First-principles data

According to DFT (r2SCAN), the substitutional-interstitial Ti-N pair (Ti on the Co site) in cubic Co (cobalt metal) (space group #225) (108-site cell, d_pair = 1.93 Å, 4 host neighbors in common, CN(N–Co) = 5) has a d_min(N-Co) of 1.85 Å.